{"compound": "Fe6GaAl", "space_group": "P4/mmm", "method": "r2SCAN", "elastic stiffness coefficient c13 [GPa]": 163.2, "elastic stiffness coefficient c33 [GPa]": 183.2, "elastic stiffness coefficient c44 [GPa]": 132.9, "largest atomic spin magnetic moment [μB]": 2.579, "VRH Poisson's ratio": 0.363}
{"compound": "CuNi₂Pt₄Co", "space_group": "P4mm", "method": "PBEsol", "elastic stiffness coefficient c13 [GPa]": 197.7, "elastic stiffness coefficient c33 [GPa]": 309.2, "elastic stiffness coefficient c44 [GPa]": 130.4, "largest atomic spin magnetic moment [μB]": 1.940, "VRH Poisson's ratio": 0.316, "longitudinal sound speed in the polycrystalline material [km/s]": 4.851}
{"compound": "CoMo₇", "space_group": "R3̄m", "method": "r2SCAN", "remark": "not the ground state", "elastic stiffness coefficient c13 [GPa]": 177.9, "elastic stiffness coefficient c33 [GPa]": 410.9, "elastic stiffness coefficient c44 [GPa]": 107.6, "largest atomic spin magnetic moment [μB]": 1.888, "VRH Poisson's ratio": 0.311, "longitudinal sound speed in the polycrystalline material [km/s]": 6.340}
{"compound": "NiMoTi₂", "space_group": "P4/mmm", "method": "PBEsol", "elastic stiffness coefficient c13 [GPa]": 112.9, "elastic stiffness coefficient c33 [GPa]": 285.6, "elastic stiffness coefficient c44 [GPa]": 40.19, "VRH Poisson's ratio": 0.371, "longitudinal sound speed in the polycrystalline material [km/s]": 5.747, "transverse sound velocity vt of the polycrystalline aggregate [km/s]": 2.600}
{"compound": "TiBaP₂", "space_group": "R3̄m", "system": "same cell size and shape as BaHfP₂", "method": "PBEsol", "elastic stiffness coefficient c13 [GPa]": 36.75, "elastic stiffness coefficient c33 [GPa]": 117.9, "elastic stiffness coefficient c44 [GPa]": 44.42, "VRH Poisson's ratio": 0.239, "longitudinal sound speed in the polycrystalline material [km/s]": 4.825, "transverse sound velocity vt of the polycrystalline aggregate [km/s]": 2.825}
{"compound": "Nb3Co2Al3", "space_group": "P-62m", "method": "PBEsol", "elastic stiffness coefficient c13 [GPa]": 134.7, "elastic stiffness coefficient c33 [GPa]": 225.3, "elastic stiffness coefficient c44 [GPa]": 94.89, "largest atomic spin magnetic moment [μB]": 0.612, "VRH Poisson's ratio": 0.302, "longitudinal sound speed in the polycrystalline material [km/s]": 6.420}
{"compound": "UCs₂S₄", "space_group": "I4/mmm", "method": "HSE06", "elastic stiffness coefficient c13 [GPa]": 8.14, "elastic stiffness coefficient c33 [GPa]": 30.05, "elastic stiffness coefficient c44 [GPa]": 4.16, "VRH Poisson's ratio": 0.289}
{"compound": "chromium titanium aluminum carbide", "space_group": "P6₃/mmc", "method": "PBEsol", "elastic stiffness coefficient c13 [GPa]": 120.4, "elastic stiffness coefficient c33 [GPa]": 381.1, "elastic stiffness coefficient c44 [GPa]": 144.7, "largest atomic spin magnetic moment [μB]": 0.585, "VRH Poisson's ratio": 0.196, "longitudinal sound speed in the polycrystalline material [km/s]": 8.377}
{"compound": "Na2Nb2Se3Te", "space_group": "P3m1", "method": "PBEsol", "elastic stiffness coefficient c13 [GPa]": 33.63, "elastic stiffness coefficient c33 [GPa]": 105.7, "elastic stiffness coefficient c44 [GPa]": 33.03, "VRH Poisson's ratio": 0.241, "longitudinal sound speed in the polycrystalline material [km/s]": 4.431, "transverse sound velocity vt of the polycrystalline aggregate [km/s]": 2.587}
{"compound": "BaKSb", "space_group": "P6̄2m", "method": "r2SCAN", "elastic stiffness coefficient c13 [GPa]": 14.05, "elastic stiffness coefficient c33 [GPa]": 46.06, "elastic stiffness coefficient c44 [GPa]": 14.56, "VRH Poisson's ratio": 0.260, "longitudinal sound speed in the polycrystalline material [km/s]": 3.228, "transverse sound velocity vt of the polycrystalline aggregate [km/s]": 1.838}
{"compound": "InRh₂Nb₂Sb", "space_group": "I4̄2d", "method": "r2SCAN", "elastic stiffness coefficient c13 [GPa]": 124.6, "elastic stiffness coefficient c33 [GPa]": 251.6, "elastic stiffness coefficient c44 [GPa]": 69.24, "VRH Poisson's ratio": 0.322, "longitudinal sound speed in the polycrystalline material [km/s]": 5.371, "transverse sound velocity vt of the polycrystalline aggregate [km/s]": 2.750}
{"compound": "GaCr", "space_group": "P4/nmm", "method": "HSE06", "elastic stiffness coefficient c13 [GPa]": 134.0, "elastic stiffness coefficient c33 [GPa]": 187.7, "elastic stiffness coefficient c44 [GPa]": 132.8, "VRH Poisson's ratio": 0.265, "longitudinal sound speed in the polycrystalline material [km/s]": 6.121, "transverse sound velocity vt of the polycrystalline aggregate [km/s]": 3.459}
{"compound": "Cr7Pb", "space_group": "I4/mmm", "system": "on the lattice of Cr7Ga", "method": "PBEsol", "remark": "doubtful", "elastic stiffness coefficient c13 [GPa]": 226.1, "elastic stiffness coefficient c33 [GPa]": 326.8, "elastic stiffness coefficient c44 [GPa]": 127.4, "largest atomic spin magnetic moment [μB]": 0.635, "VRH Poisson's ratio": 0.327, "longitudinal sound speed in the polycrystalline material [km/s]": 6.473}
{"compound": "Ni₃Pd₂PtFe₄", "space_group": "P4mm", "method": "PBEsol", "elastic stiffness coefficient c13 [GPa]": 168.6, "elastic stiffness coefficient c33 [GPa]": 294.7, "elastic stiffness coefficient c44 [GPa]": 116.9, "largest atomic spin magnetic moment [μB]": 2.817, "VRH Poisson's ratio": 0.312, "longitudinal sound speed in the polycrystalline material [km/s]": 5.540}
{"compound": "Mn5Si2Al", "space_group": "I4/mmm", "method": "rVV10", "elastic stiffness coefficient c13 [GPa]": 182.2, "elastic stiffness coefficient c33 [GPa]": 283.9, "elastic stiffness coefficient c44 [GPa]": 136.3, "largest atomic spin magnetic moment [μB]": 1.575, "magnetocrystalline anisotropy energy E_MCA (positive favors an easy axis) [meV per atom]": -0.061, "MAE density (easy axis if positive) [MJ/m³]": -0.852}
{"compound": "Ca3SeTe2", "space_group": "P-3m1", "method": "HSE06", "elastic stiffness coefficient c13 [GPa]": 27.72, "elastic stiffness coefficient c33 [GPa]": 72.55, "elastic stiffness coefficient c44 [GPa]": 33.66, "VRH Poisson's ratio": 0.231, "longitudinal sound speed in the polycrystalline material [km/s]": 4.385, "transverse sound velocity vt of the polycrystalline aggregate [km/s]": 2.595}
{"compound": "AgCu₂Au", "space_group": "P4/mmm", "method": "HSE12s", "elastic stiffness coefficient c13 [GPa]": 106.7, "elastic stiffness coefficient c33 [GPa]": 118.4, "elastic stiffness coefficient c44 [GPa]": 60.16, "VRH Poisson's ratio": 0.378, "longitudinal sound speed in the polycrystalline material [km/s]": 3.554, "transverse sound velocity vt of the polycrystalline aggregate [km/s]": 1.574}
{"compound": "WSi", "space_group": "P4/nmm", "method": "PBEsol", "elastic stiffness coefficient c13 [GPa]": 176.4, "elastic stiffness coefficient c33 [GPa]": 442.2, "elastic stiffness coefficient c44 [GPa]": 218.4, "VRH Poisson's ratio": 0.226, "longitudinal sound speed in the polycrystalline material [km/s]": 6.194, "transverse sound velocity vt of the polycrystalline aggregate [km/s]": 3.686}
{"compound": "TlAgO₂", "space_group": "R3̄m", "method": "r2SCAN", "elastic stiffness coefficient c13 [GPa]": 82.90, "elastic stiffness coefficient c33 [GPa]": 263.3, "elastic stiffness coefficient c44 [GPa]": 5.81, "VRH Poisson's ratio": 0.415}
{"compound": "AgRaSCl", "space_group": "P4/nmm", "method": "r2SCAN", "elastic stiffness coefficient c13 [GPa]": 34.81, "elastic stiffness coefficient c33 [GPa]": 57.75, "elastic stiffness coefficient c44 [GPa]": 17.98, "VRH Poisson's ratio": 0.343, "longitudinal sound speed in the polycrystalline material [km/s]": 3.129, "transverse sound velocity vt of the polycrystalline aggregate [km/s]": 1.529}
{"compound": "LaSH", "space_group": "P6̄m2", "method": "PBEsol", "elastic stiffness coefficient c13 [GPa]": 36.96, "elastic stiffness coefficient c33 [GPa]": 168.5, "elastic stiffness coefficient c44 [GPa]": 47.63, "VRH Poisson's ratio": 0.240, "longitudinal sound speed in the polycrystalline material [km/s]": 5.435, "transverse sound velocity vt of the polycrystalline aggregate [km/s]": 3.177}
{"compound": "Cd5MgSSe5", "space_group": "P3m1", "method": "PBEsol", "elastic stiffness coefficient c13 [GPa]": 38.26, "elastic stiffness coefficient c33 [GPa]": 82.08, "elastic stiffness coefficient c44 [GPa]": 13.04, "median optical transition energy E_med [eV]": 4.708, "VRH Poisson's ratio": 0.369, "longitudinal sound speed in the polycrystalline material [km/s]": 3.755}
{"compound": "GaFe₂La", "space_group": "P6₃/mmc", "system": "same cell size and shape as LaFe₂Si", "method": "r2SCAN", "elastic stiffness coefficient c13 [GPa]": 51.00, "elastic stiffness coefficient c33 [GPa]": 130.0, "elastic stiffness coefficient c44 [GPa]": 19.59, "largest atomic spin magnetic moment [μB]": 2.388, "VRH Poisson's ratio": 0.333, "longitudinal sound speed in the polycrystalline material [km/s]": 4.581}
{"compound": "AlRhMo₂", "space_group": "P4/mmm", "system": "same cell size and shape as Mo₂RhCo", "method": "HSE06", "elastic stiffness coefficient c13 [GPa]": 293.5, "elastic stiffness coefficient c33 [GPa]": 387.9, "elastic stiffness coefficient c44 [GPa]": 217.7, "VRH Poisson's ratio": 0.325, "longitudinal sound speed in the polycrystalline material [km/s]": 7.243, "transverse sound velocity vt of the polycrystalline aggregate [km/s]": 3.685}
{"compound": "CoMn₂Si", "space_group": "I4/mmm", "method": "LDA", "elastic stiffness coefficient c13 [GPa]": 207.1, "elastic stiffness coefficient c33 [GPa]": 358.6, "elastic stiffness coefficient c44 [GPa]": 164.4, "largest atomic spin magnetic moment [μB]": 2.382, "magnetocrystalline anisotropy energy E_MCA (positive favors an easy axis) [meV per atom]": -0.041, "MAE density (easy axis if positive) [MJ/m³]": -0.626}
{"compound": "Pd₂Co₇La₃", "space_group": "R3̄m", "method": "PBEsol", "elastic stiffness coefficient c13 [GPa]": 90.55, "elastic stiffness coefficient c33 [GPa]": 169.0, "elastic stiffness coefficient c44 [GPa]": 7.66, "largest atomic spin magnetic moment [μB]": 1.219, "VRH Poisson's ratio": 0.434, "longitudinal sound speed in the polycrystalline material [km/s]": 3.991}
{"compound": "Li3AcAs2", "space_group": "P-3m1", "method": "PBEsol", "elastic stiffness coefficient c13 [GPa]": 22.81, "elastic stiffness coefficient c33 [GPa]": 116.2, "elastic stiffness coefficient c44 [GPa]": 40.23, "VRH Poisson's ratio": 0.197, "longitudinal sound speed in the polycrystalline material [km/s]": 4.309, "transverse sound velocity vt of the polycrystalline aggregate [km/s]": 2.646}
{"compound": "Sr2PdAl", "space_group": "R3m", "method": "HSE06", "elastic stiffness coefficient c13 [GPa]": 12.74, "elastic stiffness coefficient c33 [GPa]": 27.59, "elastic stiffness coefficient c44 [GPa]": 4.59, "VRH Poisson's ratio": 0.392, "longitudinal sound speed in the polycrystalline material [km/s]": 2.834, "transverse sound velocity vt of the polycrystalline aggregate [km/s]": 1.195}
{"compound": "Ba4AsTe2I", "space_group": "I4/mmm", "system": "on the lattice of Ba4SbTe2I", "method": "r2SCAN", "elastic stiffness coefficient c13 [GPa]": 8.95, "elastic stiffness coefficient c33 [GPa]": 48.74, "elastic stiffness coefficient c44 [GPa]": 11.53, "VRH Poisson's ratio": 0.235, "longitudinal sound speed in the polycrystalline material [km/s]": 3.086, "transverse sound velocity vt of the polycrystalline aggregate [km/s]": 1.816}
{"compound": "AgCa₂LiP₂", "space_group": "P6̄m2", "method": "r2SCAN", "elastic stiffness coefficient c13 [GPa]": 27.79, "elastic stiffness coefficient c33 [GPa]": 82.75, "elastic stiffness coefficient c44 [GPa]": 37.18, "VRH Poisson's ratio": 0.230, "longitudinal sound speed in the polycrystalline material [km/s]": 5.719, "transverse sound velocity vt of the polycrystalline aggregate [km/s]": 3.388}
{"compound": "Sn₄PdNiFe₂Ta₄", "space_group": "I4̄", "method": "PBEsol", "elastic stiffness coefficient c13 [GPa]": 114.0, "elastic stiffness coefficient c33 [GPa]": 296.8, "elastic stiffness coefficient c44 [GPa]": 77.62, "VRH Poisson's ratio": 0.298, "longitudinal sound speed in the polycrystalline material [km/s]": 4.961, "transverse sound velocity vt of the polycrystalline aggregate [km/s]": 2.662}
{"compound": "HfPdAu", "space_group": "I4mm", "method": "PBEsol", "elastic stiffness coefficient c13 [GPa]": 129.4, "elastic stiffness coefficient c33 [GPa]": 326.5, "elastic stiffness coefficient c44 [GPa]": 75.98, "VRH Poisson's ratio": 0.338}